DFT results

DFT (r2SCAN) gives ilmenite CdO3Sn in R-3 a cell volume per atom of 13 Å^3/atom.
Boltzmann equation in the hybrid HSE06 gives AgGa5Se8 in P-42m a ratio of coherences' conductivity κC to total lattice thermal conductivity at 300 K (Boltzmann equation, HSE06) of 4.20 %, a max/min LTC anisotropy at 300 K (DFT-HSE06 + BTE) of 3.20, a phonon thermal conductivity κph at 300 K in the direction of poorest heat conduction, calculated with HSE06 of 1.28 W/m-K, an avg. phonon linewidth/frequency (300 K, BTE, HSE06) of 1.68 % and a direction-averaged lattice thermal conductivity κ_lat at 300 K from the HSE06 phonon BTE of 3.16 W/m-K.
r2SCAN0 gives AlO4Ta in C2/m a heat of formation of -3.3 eV per atom.
r2SCAN+rVV10, from the Fermi surface predicts that Pd3Pb2S2 in I213 has a mean intraband plasma frequency of 1.85 eV.